According to r2SCAN+U, iron tungstate (FeWO₄) [Pbcn] has a mean spins with what they induce (Fe) of 4 μB.
At the DFT-r2SCAN level, Cs₂CrAs₂ [Ibam] shows a mean spins with what they induce (Cr) of 2 μB.